First-principles data

Task: estimate the HSE06+D3(BJ)//r2SCAN+rVV10 result for Mo_6/β-Si3N4(0001) (bare surface) (most stable configuration found, no reaction with the surface) (remark: the same calculation in r2SCAN+rVV10 missed its lab check; the intact adatom is only metastable; the program warned about an electronic state; the surface is metastable, as it has a lower form; the flat form isn't level).
Answer: E_b = [n E_adatom/slab − E_cluster/slab − (n − 1) E_slab]/n -0.32 eV

Q: What does DFT-PBEsol give for 3-atom iridium cluster on the (111) surface of silicon, each top Si atom capped by one H (best structure found, including reacted configurations) (remark: the same calculation in r2SCAN+rVV10 missed its lab check; it reacts with the surface, and a lower structure may well be missing)?
A: The E_b = [n E_adatom/slab − E_cluster/slab − (n − 1) E_slab]/n is 0.97 eV.